First-principles data

Crystal & Symmetry & Theory & Absorption of a small sphere in water (400 to 700 nm) [μm²/μm³] & Absorption of a small sphere in water (700 to 1350 nm) [μm²/μm³] \\
\hline
Ba4Ir3O10 & Cmce, #64 & DFT (r2SCAN) & 4.5 & 13 \\
Ba4Cu2RhZn & P-6m2, #187 & r²SCAN+rVV10 & 32 & 7.9 \\
B4CoY & I4/mmm, #139 & DFT (r2SCAN) & 16 & 4.1 \\
HfIn2Sc & P4/mmm, #123 & DFT (r2SCAN) & 14 & 7.5 \\
IrLa6S2Se3 & C2/m, #12 & r²SCAN+rVV10 & 16 & 18 \\
NbCo5 & F-43m & DFT (r2SCAN) & 11 & 4.0 \\
AlHf6Zn & P4/mmm, #123 & DFT (r2SCAN) & 14 & 3.9 \\
Ga2LuRu & P2_1/m, #11 & DFT (r2SCAN) & 16 & 4.9 \\
Ba6FIn2N & Fm-3m, #225 & r²SCAN+rVV10 & 25 & 10 \\
Nb5ZnB2 & I4/mcm & DFT (r2SCAN) & 12 & 4.5 \\
AgCu3 & C2/m, #12 & DFT (r2SCAN) & 31 & 0.90 \\
Al8Cu4Sr & I4/mmm, #139 & DFT (r2SCAN) & 8.3 & 3.3 \\
AgAuGe2La & I-4m2, #119 & DFT (r2SCAN) & 15 & 7.0 \\
Cu5GePd6 & Immm, #71 & DFT (r2SCAN) & 21 & 4.4 \\
Nb3Cu2N & P4132 & DFT (r2SCAN) & 12 & 4.7 \\
B4MnTa & P6/mmm, #191 & DFT (r2SCAN) & 16 & 6.5 \\
N2ScTi2 & Immm, #71 & DFT (r2SCAN) & 16 & 7.6 \\
AsCuSn & P3m1, #156 & DFT (r2SCAN) & 9.5 & 3.5 \\
BaGePt2 & Pmmn, #59 & DFT (r2SCAN) & 21 & 4.2 \\
In2TaTi & P4/mmm, #123 & DFT (r2SCAN) & 14 & 6.1 \\
quaternary Heusler CoFeSiV & - & DFT (r2SCAN) & 5.7 & 2.3 \\
GeS2TeY4 & P2/m, #10 & DFT (r2SCAN) & 19 & 14 \\
Al5Ir6Zr & Cmmm, #65 & DFT (r2SCAN) & 14 & 5.5 \\
La2Cu7Al12 & P-3 & DFT (r2SCAN) & 12 & 3.6 \\